Calculated properties

rev-vdW-DF2//r2SCAN+rVV10 predicts that the reaction O-H* + SiH2(NEt2)2 → O-SiH2(NEt2)* + HNEt2 (first ligand exchange) on α-Al2O3(0001), hydroxylated, 15.3 bridging OH groups/nm² (1.37 nm² cell) (remark: not checked against measurements) has an adsorption energy of the reactant before it reacts (negative values mean binding) of -0.68 eV, a ΔE_rxn from the separated reactants to the separated products of -0.65 eV, an E(separated products, best site found) − E(separated reactants) of -1.01 eV, an energy change from separated reactants to products still adsorbed on the surface of -1.18 eV and a desorption energy of the volatile product of 0.53 eV.
PBEsol on HSE06 geometries predicts that a Mn dopant on a Ga site in indium gallium zinc oxide InGaZnO4 in P2/m, no. 10 (Ga and Zn ordered in rows, charge 0, spin 2, about Cs symmetry, nucleus: Mn with 5 O at 1.90 to 1.97 Å, part of the defect and with the most spin) (remark: not checked against measurements) has a ⁵⁵Mn NQCC (eQV_zz/h) of 44.5 MHz.
CCSD(T)//ωB97X-D3(BJ) predicts that gaseous GaMe2(CF3) (name: dimethyl(trifluoromethyl)gallium) has a vertical ionization potential of 10.52 eV.
r2SCAN-D4//ωB97X-D3(BJ) gives gaseous PtS2 (name: platinum disulfide) (remark: not checked against measurements) a vertical ionization potential of 9.65 eV, an electron affinity at the fixed neutral geometry of 3.00 eV, an adiabatic electron affinity EA_ad of 3.10 eV and a vertical detachment energy of the anion of 3.18 eV.
r2SCAN+rVV10 gives wurtzite-structure AlN with 4.17% of its cation sites occupied by Sc (stress-free, one quasi-random Al46Sc2N48 cell, uniform polarization reversal through the layered hexagonal structure) (remark: this method missed its lab check; real films switch at far lower fields) a forward intrinsic coercive field (maximum-slope estimate from the switching path) of 29.0 MV/cm and an intrinsic E_c from the steepest slope of the path (backward) of 29.0 MV/cm.
DD-PBE0 predicts that H interstitial in 2:1:2 (In:Ga:Zn) amorphous In-Ga-Zn oxide (161-atom sample no. 3) (remark: a learned potential made the glass; the activation energy is too high, to judge by measurements) has a migration energy for long-range transport measured from the global-minimum site, charge state +1 of 1.18 eV.
LAK on r2SCAN geometries predicts that an O atom (neighbours Ga at 1.96 Å (which has 5 O), In at 2.18 Å (6 O), Zn at 2.29 Å (5 O); H at 0.990 Å; 0.99 Å from the defect) at an O vacancy holding two H (charge +1; as one H on metal and a hydroxyl; the missing O was bonded to 2 Ga and 2 Zn; nearest metals Zn at 1.7 Å, Ga at 1.9 Å, Ga at 2.3 Å, Zn at 2.5 Å and Ga at 3.4 Å) in amorphous phase of In-Ga-Zn-O with 1:3:2 cation stoichiometry (remark: a learned potential made the glass; it may ionize in a larger cell; this form is never the stable one in HSE06) has a spin-up minus spin-down s-electron count in the atomic PAW sphere of 0.007 electrons and a n_p↑ − n_p↓ within the atomic PAW sphere of 0.068 electrons.
harmonic transition-state theory on optB88-vdW//rev-vdW-DF2 gives the reaction Ru(acac)2(CO)2* → Ru(CH3C(O)CHC(CH2)O)(acac)(CO)2* + H* on Ru(0001) precovered with 1.3 acac per nm² (1.59 nm² cell, acac: acetylacetonate) (remark: the same calculation in rev-vdW-DF2 missed its lab check on clean surfaces' barriers; the barrier may be too high, as the path starts above the reactants' lowest state; may be too fast, as any rise to the separated fragments isn't counted) a log10(k_f/s⁻¹) at 200 °C of 8.1, a log10(k_f/s⁻¹) at 300 °C of 9.0 and a log10(k_f/s⁻¹) at 400 °C of 9.7.
DFT-LDA gives bilayer SnS2 in antiparallel alignment as it slides from the AbC AcB to the AbC BaC configuration (at -4% biaxial strain, sites lettered from the bottom, anions in capitals) (remark: not checked against measurements) a monolayer 2D elastic constant C11 of 103.8 N/m and a monolayer 2D elastic constant C12 of 31.2 N/m.
transition-state theory with Eckart tunneling on ωB97M-V//ωB97X-D3(BJ) predicts that CuCl + Al(C2H5)3 → Cu(C2H5) + Al(C2H5)2Cl (gas-phase ligand exchange) (remark: not checked against measurements; in ωB97M-V at 300 °C it's limited by collisions, so only an upper bound; overstated, as the saddle lies below the reactants; the pair may be trapped as a complex) has a log10 of the high-pressure-limit rate constant (cm³ molecule⁻¹ s⁻¹) at 100 °C of -9.5, a log10 of the high-pressure-limit rate constant (cm³ molecule⁻¹ s⁻¹) at 200 °C of -9.5, a log10 of the high-pressure-limit rate constant (cm³ molecule⁻¹ s⁻¹) at 300 °C of -9.4 and a log10 of the high-pressure-limit rate constant (cm³ molecule⁻¹ s⁻¹) at 400 °C of -9.4.
harmonic transition-state theory on optB88-vdW//rev-vdW-DF2 gives Ti(NH3)Br4* → Ti(HBr)(NH2)Br3* on N/Ti-terminated TiN(100) (remark: the same calculation in rev-vdW-DF2 missed its lab check on barriers; further bonds break past the saddle) a log10(k_f/s⁻¹) at 200 °C of -2.1, a log10(k_f/s⁻¹) at 300 °C of 0.3 and a log10(k_f/s⁻¹) at 400 °C of 2.0.
r2SCAN meta-GGA gives a missing N atom adjacent to an Al dopant on a Si site in beta-Si3N4 (charge 0, on the N site with 3 Si at 1.73 Å) (remark: such values missed their lab check; the frozen core may make Si's shifts 10 to 20% too large) an initial-state Si 2p core-level shift ΔE_B with respect to the perfect crystal for the atom at 2.2 Å from the defect centre of 0.52 eV, an initial-state Si 2p core-level shift ΔE_B with respect to the perfect crystal for the atom at 2.3 Å from the defect centre of 0.51 eV and an initial-state Si 2p core-level shift (CLS) in binding energy vs. pristine bulk, mean over 2 atoms 3.1 Å from the defect centre of -0.26 eV.
HSE06 hybrid DFT predicts that wurtzite-structure Al0.67Sc0.33N with 16.7% of its cation sites occupied by In (stress-free, one quasi-random Al24Sc16In8N48 cell) has a √(C_33^D/ρ) of 7.79 km/s.
LAK on r2SCAN geometries gives a Ga atom (neighbours O at 1.88, 1.89, 1.94 and 2.30 Å; H at 1.66 Å; nearest metal Zn at 2.96 Å; 1.66 Å from the defect) at an O vacancy holding one H (charge 0; as H on metal; the missing O was bonded to 2 Ga and 1 Zn; nearest metals Zn at 1.9 Å, Ga at 2.0 Å, Ga at 2.0 Å, Zn at 2.5 Å and Ga at 3.3 Å) in non-crystalline Ga-Zn oxide of metal composition Ga:Zn = 1:2 (remark: a learned potential made the glass; it may ionize in a larger cell; this form is never the stable one in HSE06) a spin-up minus spin-down s-electron count in the atomic PAW sphere of 0.021 electrons, a n_p↑ − n_p↓ within the atomic PAW sphere of 0.019 electrons and a local d spin magnetization in the PAW sphere of 0.001 electrons.
r2SCAN+rVV10 gives the reaction MoO2Cl2 → MoOCl2* + O* at a full inhibitor layer of CF3COOH (bound by CF3COOH → C2OF3* + O* + ½ H2; 3.9 per nm²) on clean Mo(110) surface (1.54 nm² cell) (remark: its electronic state is in doubt) a transition-state Mo-O distance of the reacting pairs, shorter of the two of 2.13 Å and a longer of the two reacting Mo-O distances at the TS of 2.90 Å.
transition-state theory on r2SCAN-D4//PBE0-D3(BJ) gives the gas-phase reaction Ge2H6 + NH3 → GeH3(NH2) + GeH4 (remark: not checked against measurements; the barrier from the reactants' complex may be much higher) a log10 of the reaction frequency per molecule (s⁻¹) in 100 Pa of co-reactant at 200 °C of -15.6, a log10 of the reaction frequency per molecule (s⁻¹) in 100 Pa of co-reactant at 300 °C of -12.2 and a log10 of the reaction frequency per molecule (s⁻¹) in 100 Pa of co-reactant at 400 °C of -9.8.
HSE06 at r2SCAN's lattice predicts that the C interstitial adjacent to substitutional Sn in diamond cubic Si (charge +1, Cs symmetry) has a mean C–Si distance over 3 neighbors of the defect C atom in a 64-site cell with one k-point of 1.806 Å.
scalar-relativistic r2SCAN predicts that a free pair of neutral helium and bromine atoms (lowest electronic state found) has an energy of the HOMO with the atoms 1.3 Å apart of -4.49 eV, an energy of the HOMO with the atoms 1.4 Å apart of -5.41 eV, an energy of the HOMO with the atoms 1.5 Å apart of -6.23 eV, an energy of the HOMO with the atoms 1.6 Å apart of -6.93 eV, an energy of the HOMO with the atoms 1.8 Å apart of -7.58 eV and an energy of the HOMO with the atoms 2 Å apart of -7.62 eV.
B2GP-PLYP-D3(BJ)//ωB97X-D3(BJ) predicts that the appearance of H⁺ from gaseous Si3H8 under electron impact (co-products: SiH(SiH3)2 + 2 e⁻) (remark: not checked against measurements) has a thermochemical threshold at 0 K of 17.15 eV.
PBE0-D3(BJ)//ωB97X-D3(BJ) gives the gas-phase dissociative ionization e⁻ + AlCl2(StBu) → AlCl2 + StBu⁺ (rearranged) + 2 e⁻ (remark: not checked against measurements) a thermochemical threshold at 0 K of 10.02 eV.
ωB97M-V//PBE0-D3(BJ) gives the gas-phase reaction Si(GeH3)F3 → SiF3 + GeH3 a DH_298 (bond dissociation enthalpy) of 331.9 kJ mol⁻¹, a free energy change ΔG for the reaction at 298 K, 1 bar of 284 kJ mol⁻¹, a free energy change ΔG for the reaction at 500 K, 1 bar of 250 kJ mol⁻¹ and a free energy change ΔG for the reaction at 700 K, 1 bar of 218 kJ mol⁻¹.
ωB97M-V/SMD//B3LYP-D4 with 12 explicit outer waters gives [Al(CHO2)(H2O)5]²⁺(aq) (octahedral, singlet, ligand bound by 1 carboxyl O; ligand, in any protonation state: formate) a total IAO charge on the outer water molecules of 0.73 e.
r2SCAN+rVV10 predicts that the removal of one surface atom as AlCl2(g) on Cl-covered Al(111) at a coverage of 10.9 Cl atoms/nm², starting from the clean surface (0.83 nm² cell) (remark: not checked against measurements; a rebuilt layer, which a real surface needn't reach; an upper bound) has a removal energy at the easiest site found, with any ligands taken from the surface of 2.49 eV.
harmonic transition-state theory on optB88-vdW//rev-vdW-DF2 predicts that surface decomposition of SiHBr* to SiH* + Br* on the Si termination of Mo3Si(110) (remark: the same calculation in rev-vdW-DF2 missed its lab check on barriers) has a log10(k_f/s⁻¹) at 200 °C of 11.1, a log10(k_f/s⁻¹) at 300 °C of 11.4, a log10(k_f/s⁻¹) at 400 °C of 11.7 and a log10 of the reverse rate coefficient in s⁻¹ per surface site at 300 °C, for unit coverages of the reacting species of 10.3.
r2SCAN+rVV10 predicts that the etch step HF(g) → F (on 1 Ti) + H (on 1 O) (HF splitting its H-F bond, starting over Ti and O) on bare (110) surface of rutile TiO2 (1.15 nm² cell) (remark: not checked against measurements; sensitive to the slab's thickness) has an energy of the product relative to the separated reactants of -1.71 eV.
DFT (PBEsol) predicts that the band of the C-C stretch of CH bonded to two C (mixed with the bend of CH bonded to two C; the highest in wavenumber of 4 such; 2 modes per cell) at the reacting site after the step O-H* + SiPh(OMe)3 → O-SiPh(OMe)2* + MeOH on a-SiO2 (4.1 OH/nm²) (1.5 nm² cell) (remark: such values missed their lab check in r2SCAN+rVV10; one small patch, and a learned potential made the glass; the product may have lower forms) has an intensity-weighted mean harmonic frequency of 1593 cm⁻¹.
r2SCAN meta-GGA predicts that Be/Si co-substituted wurtzite GaN with cation-site fractions of 25% Be and 25% Si (stress-free, one quasi-random Ga24Be12Si12N48 cell) (remark: not checked against measurements) has a thickness-extensional coupling factor squared, k_t² of 0.5 %.
HSE06-D3//r2SCAN+rVV10 gives HCOOH adsorbate on a bare m-ZrO2(-111) slab (coverage 0.75 per nm², reacted: split into CHO2 (on Zr) and H (on O), 1 O-H bond opened) (remark: other products may be lower) a reaction energy for chemisorption from the gas, with reaction at the surface (negative = exothermic) of -2.68 eV.
RPBE//rev-vdW-DF2 gives C2H6(ads) → 2 CH3(ads) on PtSi(011) (Si termination, cell axes b < a < c) (remark: the reactant is unbound in this method, so this means little) a forward activation barrier from the adsorbed reactant of 1.88 eV.
rev-vdW-DF2 predicts that Al(dmap)I2 adsorbed on Al-terminated θ-CuAl2(001) (dmap: 1-dimethylamino-2-propoxide) (remark: this method missed its lab check on binding energies; some starts fell apart, so it may be short-lived) has an adsorption Gibbs free energy ΔG_ads(T, p) at T = 200 °C and p = 10 Pa, harmonic approximation of -0.70 eV, an adsorption Gibbs free energy ΔG_ads(T, p) at T = 300 °C and p = 10 Pa, harmonic approximation of -0.41 eV and an adsorption Gibbs free energy ΔG_ads(T, p) at T = 400 °C and p = 10 Pa, harmonic approximation of -0.12 eV.
RPBE//rev-vdW-DF2 gives the reaction IrCp(CO)2* → Ir(CO)2* + (Cp)* on Si-terminated IrSi(011) (axes b < a < c) a forward activation barrier from the adsorbed reactant of 0.09 eV and a transition-state energy referenced to the vapor-phase reactant of -0.25 eV.
r2SCAN-D4//PBE0-D3(BJ) gives the gas-phase reaction NbCl5 + HF → NbFCl4 + HCl (remark: not checked against measurements; the barrier from the reactants' complex may be much higher) a one-step enthalpic barrier at 298 K, measured from the isolated reactants of -11.1 kJ mol⁻¹.